Ru-Al compound Ru2Al3 (I4/mmm, #139), vacancy-mediated migration of Mo, Ru-substitutional, in a pair with V_Ru, rich limits at Δμ_i = 0 or zero vacancy formation energy, whichever is reached first, without other compounds by r²SCAN (remark: this method missed its lab check; an upper bound; diffusion in real samples may be far faster) => activation energy of diffusion with equilibrium vacancies (Ru-rich) 5.56 eV, activation energy of diffusion with equilibrium vacancies (Al-rich) 3.64 eV
Ti2N (dititanium nitride) (P42/mnm, #136), vacancy-mediated migration of Cd, Ti-substitutional, in a pair with V_Ti, rich limits at Δμ_i = 0 or zero vacancy formation energy, whichever is reached first, without other compounds by r²SCAN (remark: this method missed its lab check; diffusion in real samples may be far faster) => activation energy of diffusion with equilibrium vacancies (Ti-rich) 5.20 eV, activation energy of diffusion with equilibrium vacancies (N-rich) 3.00 eV
Pd2Si (P-62m), Hf migration by the vacancy mechanism, on Pd's site, paired with a vacancy of Pd, rich limits set by the pure elements or spontaneous vacancies, ignoring other compounds by optB86b-vdW on r²SCAN geometries (remark: the same calculation in r2SCAN missed its lab check; the whole cell distorts, so it may depend on the cell's size; diffusion in real samples may be far faster) => activation energy of diffusion with equilibrium vacancies (Pd-rich) 2.93 eV, activation energy of diffusion with equilibrium vacancies (Si-rich) 1.92 eV
RuAl (ruthenium monoaluminide) (Pm-3m, #221), vacancy-mediated migration of Cr, Al-substitutional, in a pair with V_Al, rich limits at Δμ_i = 0 or zero vacancy formation energy, whichever is reached first, without other compounds by optB86b-vdW on r²SCAN geometries (remark: the same calculation in r2SCAN missed its lab check; the vacancy wasn't relaxed in its final electronic state; diffusion in real samples may be far faster) => activation energy of diffusion with equilibrium vacancies (Ru-rich) 5.80 eV, activation energy of diffusion with equilibrium vacancies (Al-rich) 7.05 eV
NbC (columbium carbide) (Fm-3m, #225), vacancy-mediated migration of Ca, Nb-substitutional, in a pair with V_Nb, rich limits at Δμ_i = 0 or zero vacancy formation energy, whichever is reached first, without other compounds by r²SCAN (remark: this method missed its lab check; diffusion in real samples may be far faster) => activation energy of diffusion with equilibrium vacancies (Nb-rich) 8.07 eV, activation energy of diffusion with equilibrium vacancies (C-rich) 8.00 eV
TiC (titanium(IV) carbide) (Fm-3m, #225), vacancy-mediated migration of In, C-substitutional, in a pair with V_C, rich limits at Δμ_i = 0 or zero vacancy formation energy, whichever is reached first, without other compounds by RPBE on r²SCAN geometries (remark: the same calculation in r2SCAN missed its lab check; diffusion in real samples may be far faster) => activation energy of diffusion with equilibrium vacancies (Ti-rich) 2.73 eV, activation energy of diffusion with equilibrium vacancies (C-rich) 3.23 eV
Nb (columbium) (Im-3m, #229), vacancy-mediated migration of Sb, substitutional on the Nb site, paired with V_Nb by r²SCAN (remark: this method missed its lab check on differences between solutes) => activation energy of diffusion with equilibrium vacancies 3.17 eV, activation energy of diffusion at a fixed vacancy concentration 0.38 eV
TiSi2 (titanium disilicide) (Fddd, #70), vacancy-mediated migration of Ir, substitutional on the Ti site, paired with a Ti vacancy, a < b < c setting, chemical potentials limited by the elemental phases or spontaneous vacancy formation, competing compounds neglected by RPBE on r²SCAN geometries (remark: the same calculation in r2SCAN missed its lab check; an upper bound; diffusion in real samples may be far faster) => activation energy of diffusion with equilibrium vacancies (Ti-rich) 7.18 eV, activation energy of diffusion with equilibrium vacancies (Si-rich) 5.64 eV